We ran PBEsol+DMFT on PdAl2F5 (P4/mmm) (on the lattice of PdTl2F5) and found that its largest lasting moment of a d shell in the paramagnet is 1.668 μB and its largest instantaneous moment of a d shell is 1.747 μB. We ran PET-OMat-S (machine-learned potential) on SnPd2SeS2 (C2/m) and found that its volume is 21.4 Å³ per atom. We ran rev-vdW-DF2 on C6H4ClNO (P2_1) and found that its calculated smallest direct gap is 0.705 eV. When InSbS (C2/m) is calculated with rev-vdW-DF2, the lowest optical phonon at the zone centre (negative if imaginary) is 46.10 cm⁻¹. When MnFe3Pd3Ni (Pmm2) is calculated with PBEsol+DMFT, the largest lasting moment of a d shell in the paramagnet is 3.790 μB and the largest instantaneous moment of a d shell is 3.904 μB. We ran r²SCAN on Ca3Fe2CuO8 (Pmmm) and found that its volume is 11.3 Å³ per atom. When MgZnGeSiAs4 (I-4) (ε_[110] = -1.2%, uniaxial) is calculated with HSE06, the lattice constant a is 5.738 Å, the lattice constant c is 11.16 Å, the density is 4.432 g/cm³, the mean distance to the nearest neighbour is 2.412 Å, the shortest distance from Si to its first shell of neighbours is 2.360 Å and the longest distance from Si to its first shell of neighbours is 2.366 Å. We ran r²SCAN+D3(BJ) on WTi2S2Te4 (P3m1) and found that its volume is 24.3 Å³ per atom. We ran PBEsol on Sr4GeSeBr2 (P2/m) (same cell size and shape as Sr4GeSeI2) and found that its reflectance at 589 nm is 27.61 %, its refractive index at 589 nm is 2.632, its extinction coefficient at 589 nm is 1.163, its refractive index at 193 nm is 1.892 and its extinction coefficient at 193 nm is 1.462. When Zn2SnGeN4 (Pmn2_1) is calculated with WC, the mean electron mass is 0.12 electron masses. When bcc Sn (Im-3m) is calculated with mBEEF, the density of states within about 0.2 eV of the Fermi level is 0.541 states/eV per atom and the mean Fermi velocity is 15.86 10⁵ m/s. When CsScS2 (P63/mmc) is calculated with SevenNet-l3i5 (machine-learned potential) (remark: without LO-TO splitting), the top optical phonon is 323 cm⁻¹. When Ta3VCo2 (Fmm2) is calculated with PBEsol, the density of states within about 0.2 eV of the Fermi level is 0.909 states/eV per atom. When C10H24N2NiO6 (C2) (at 3 gigapascals) is calculated with vdW-DF-cx, the net moment is 0.05 μB per atom. When TaRh2Co (Ama2) is calculated with r²SCAN, the lowest optical phonon at the zone centre (negative if imaginary) is 94.59 cm⁻¹. When Cr8Co (I4/mmm) (ε_[100] = -1.2%, uniaxial) is calculated with r²SCAN (remark: doubtful), the volume is 11.3 Å³ per atom. We ran PBEsol on SrNi3O4 (Pm-3n) and found that its density of states within about 0.4 eV of the Fermi level is 0.535 states/eV per atom. We ran PBEsol on AsInPbCl6 (P312) (remark: doubtful) and found that its mean electron mass is 0.49 electron masses. We ran RPA@PBEsol on Hf2FeIn (P4/mmm) (remark: doubtful: it includes the strain energy of another functional's geometry) and found that its energy of formation is -0.17 eV per atom. When AlB5N5As (P-6m2) is calculated with r²SCAN+rVV10, the hole mass (harmonic mean over directions) is 0.092 m_e and the median energy of the optical transitions is 3.731 eV. When Ge5Se7 (C2/m) is calculated with WC (remark: doubtful), the density of states within about 0.4 eV of the Fermi level is 0.295 states/eV per atom. Measurements on MoTe2 (P63/mmc) find a band gap of 1.04 eV (unstrained, layered flake in photodetector). When 2H-MoTe2 (P63/mmc) (+0.75% biaxial strain in the (11-20) plane) is calculated with HSE06, the calculated band gap is 1.22 eV. When HfTaPt2S8 (P2/m) is calculated with vdW-DF-C09, the calculated band gap is 0.00 eV. When Ni2AgSn6 (C2/m) is calculated with PBEsol, the density of states within about 0.2 eV of the Fermi level is 0.428 states/eV per atom.